Calculated properties

NaTlCaS2 (C2/m) by DFT (r2SCAN) => Ca-site bond length averaged over the 4 nearest neighbours 2.845 Å
Au2CaS3SnTe (No. 8) by DFT (r2SCAN) => Ca-site bond length averaged over the 4 nearest neighbours 2.894 Å
CaGa2Se2Te2 (No. 5) by DFT-PBEsol => Ca-site bond length averaged over the 4 nearest neighbours 3.055 Å